trigonal KRbSeTe in P3m1 by N12-SX -> calculated energy gap 1.3 eV
Sc6SiGeC2 in Fm-3m by SCAN -> calculated energy gap 0.0 eV
orthorhombic AgCuHfSe3 in Cmcm, in the InCuHfSe3 lattice by HSE06 -> calculated energy gap 0.8 eV
orthorhombic AgBaLaS3 in Cmcm, +3% uniaxial strain parallel to [001] by DD-RSH-CAM -> calculated energy gap 3.2 eV
monoclinic AsGaIn3PSb2 in Cm, biaxial ε∥ = -1%, (001) plane by r²SCAN -> calculated energy gap 0.0 eV
orthorhombic dimolybdenum nitride in Pnnm by HISS+SOC -> calculated energy gap 0.0 eV; vs experimental value: Mo2N (phase not stated): band gap 0 eV (a metal, no gap)
BaSnZr2O6 in Imm2 by HSE06 -> calculated energy gap 3.6 eV
Zn5S2SeTe2 in R3m by B3PW91 -> calculated energy gap 1.7 eV
trigonal C4Si3Ti in P3m1 by LC-ωPBE -> calculated energy gap 6.2 eV
monoclinic AlCdCuS3 in Cm, biaxial ε∥ = +2%, (001) plane by HSE06 -> calculated energy gap 1.9 eV
monoclinic HfPtS8Zr2 in C2/m by LC-ωPBE -> calculated energy gap 5.6 eV
orthorhombic Al6CoIr2Ti3 in Cmmm, at 15 GPa by SCAN -> calculated energy gap 0.0 eV
Ga4S4TeSe in Imm2 by PBEsol+SOC -> calculated energy gap 2.0 eV
triclinic TaWZr8 in P-1 by HSE06 -> calculated energy gap 0.0 eV
triclinic AsHg2I2 in P-1, at 6 GPa by HSE06+D3(BJ) -> calculated energy gap 1.3 eV
cubic GeSi3 in Fm-3m, in the Ga3Ge lattice by HSE06 -> calculated energy gap 0.0 eV
cubic Cu4IrTa in F-43m by r2SCAN+rVV10 -> calculated energy gap 0.0 eV
monoclinic B2Ni2Sc in C2/c, in the YNi2B2 lattice by r²SCAN -> calculated energy gap 0.0 eV
tetragonal NbPt2Zn3 in P4/mmm by TM -> calculated energy gap 0.0 eV
L10 VIr in P4/mmm by r2SCAN-L -> calculated energy gap 0.0 eV
tetragonal Au3Rh2 in I4/mmm by LDA -> calculated energy gap 0.0 eV
tetragonal SbSiV in P4/nmm by mBEEF -> calculated energy gap 0.0 eV
CGeTi2 MAX phase by rev-vdW-DF2 -> calculated energy gap 0.0 eV; vs experimental value: band gap 0 eV (a metal, no gap)
LiCuGa2Se4 in I-4 by TASK -> calculated energy gap 1.9 eV